Task: estimate the rev-vdW-DF2 result for Sn interstitial impurity inside a free-standing octahedral (1T) SnS2 monolayer.
Answer: most stable charge with Fermi level in mid gap 1 e

Task: estimate the CCSD(T) with measured sublimation enthalpies and rev-vdW-DF2's formation energy of the solid result for the reaction Ni(PF3)4(g) + SiH3N(CH3)2(g) → NiSi(s) + 4 PF3(g) + CH3NCH2(g) + 2 H2(g).
Answer: reaction enthalpy at 298 K 1.93 eV

Q: What does PBEsol on r2SCAN+rVV10 geometries give for an unsupported (111) nanosheet comprising 8 cationic layers of orthorhombic Pca21-HfO2 (polar axis c, with 4 H2O taken up on each face per 45 Å² cell) (remark: the same calculation in r2SCAN+rVV10 missed its lab check; includes the effect of the field from its faces' net charge)?
A: The energy change from the bare film (per H2O taken up, negative if favorable) is -1.178 eV.

Q: What does r2SCAN+rVV10 give for single Y adatom on a free-standing pristine hexagonal SiO2 bilayer (where it lands)?
A: The Bader charge of Y is 1.02 e, the Hirshfeld moment of Y is 0.14 μB, the net spin moment is 1 μB and the shortest Y-O distance is 2.52 Å.

Task: estimate the RPBE//r2SCAN+rVV10 result for the reaction BuSH → C4H9S* + H* (by C-H scission; BuSH = butanethiol) on clean Ir(111) surface (1.02 nm² cell) (remark: r2SCAN+rVV10 missed its lab check on barriers).
Answer: activation barrier (from the adsorbed state) 0.95 eV and transition-state energy (relative to the separated reactants) 0.62 eV

Task: estimate the RPBE-D3//r2SCAN+rVV10 result for EtSH adsorbed on a free monolayer of MoS2 (coverage 0.72 per nm², intact) (remark: not checked against measurements).
Answer: adsorption energy (negative if bound) -0.38 eV

Q: What does ωB97M-V//ωB97X-D3(BJ) give for the gas-phase dissociation RhF4⁺ → RhF3 + F⁺ (remark: not checked against measurements; a ground state's spin is unsure)?
A: The dissociation energy at 0 K is 7.60 eV.

Q: What does r2SCAN+rVV10 give for one Ga atom on free-standing pristine monolayer 1T-TiS2 (where it lands) (remark: this method missed its lab check)?
A: The distance from the sheet's mid-plane is 3.14 Å.

Q: What does r2SCAN+rVV10 give for AlEt3 adsorbed on bare NiAl(110) (coverage 1.08 per nm², intact)?
A: The shortest bond from adsorbate Al to surface Al is 2.70 Å, the shortest bond from adsorbate Al to surface Ni is 2.66 Å, the shortest bond from adsorbate C to surface Al is 2.19 Å and the largest change in Al-C bond length on adsorption is 0.267 Å.

Task: estimate the B3LYP-D4/C-PCM result for the first transition state in the aqueous cleavage of the Si-O bond of Si(CH(CH3)2)(OH)2-OSiH3 (a cluster model of a low-k film or a silane's monolayer) by HF2⁻ (3 further explicit waters, etchant at 1 mol/L, associative path; at this point: Si-F forms).
Answer: Si-O distance (bond to the leaving group) 1.687 Å, magnitude of the imaginary frequency 142 cm-1, Si-F distance (forming bond) 2.200 Å and angle between the forming bond and the bond to the leaving group 170 degrees

Q: What does r2SCAN+SOC give for buckhornite (Pb2BiAuTe2S3) (r2SCAN structure, axes a < c < b) (remark: without dispersion, so weakly bound layers or chains may lie too far apart)?
A: The ballistic conductance per area (across the (001) plane) is 0.00656 ×10¹⁵ S/m², the ballistic conductance per area (across the (100) plane) is 0.107 ×10¹⁵ S/m², the ballistic conductance per area (across the (010) plane) is 0.0908 ×10¹⁵ S/m², the ballistic conductance per area (across the (110) plane) is 0.111 ×10¹⁵ S/m², the ballistic conductance per area (across the (101) plane) is 0.0982 ×10¹⁵ S/m² and the ballistic conductance per area (across the (011) plane) is 0.0564 ×10¹⁵ S/m².

Q: What does HSE06 on r2SCAN geometries give for an O atom (neighbours Ga at 1.78 Å (which has 4 O), In at 1.98 Å (4 O); 3.89 Å from the defect) at an O vacancy (charge +2; the missing O was bonded to 3 In and 1 Zn; nearest metals In at 2.2 Å, In at 2.4 Å, In at 2.8 Å, In at 3.3 Å and Zn at 3.5 Å) in amorphous InGaZnO4 of low density (5.53 g/cm³) (remark: such values missed their lab check; a learned potential made the glass; includes a lasting rearrangement of the glass)?
A: The quadrupole coupling C_Q of ¹⁷O is -5.97 MHz and the field-gradient asymmetry η is 0.75.